| Formula | Case | Functional | pre-kick average length of its Pt-Pt surface bonds [angstrom] | Bader charge on the kicked Pt atom before the kick [e] | Average Bader charge on the bonded Pt neighbours prior to recoil [e] |
|---|---|---|---|---|---|
| pristine Pt(111) | recoil ejection of Pt from the surface, kick 25° from the outward normal at a random open azimuth to the Pt atom, which has 9 Pt-Pt bonds to the surface and is outermost, 0.80 nm² cell at 0 K | r2SCAN | 2.78 | -0.05 | -0.02 |